At the PBE0 level, Na2ZnSnS4 (I-4) shows a magnetic moment of 0.00 Bohr magnetons per atom.

At the r2SCAN level, tetragonal Ca2FeIr5B2 (P4/mbm) shows a magnetic moment of 0.38 Bohr magnetons per atom.

According to r2SCAN, triclinic Y7ZrSi8O28 (P1) (remark: the magnetic order is undecided) has a magnetic moment of 0.02 Bohr magnetons per atom.

According to HSE06, ilmenite-type cobalt metatitanate has a magnetic moment of 0.00 Bohr magnetons per atom.

According to HSE06, Ba5Sb2O2 (Pnma) has a magnetic moment of 0.00 Bohr magnetons per atom.

According to r2SCAN, monoclinic Ag2Au2In (C2/c) has a magnetic moment of 0.00 Bohr magnetons per atom.

According to r2SCAN0, α-bismuth orthotantalate has a magnetic moment of 0.00 Bohr magnetons per atom.

According to HSE06, orthorhombic CsSmSiS4 (P212121) (remark: 4f moments left out) has a magnetic moment of 0.00 Bohr magnetons per atom.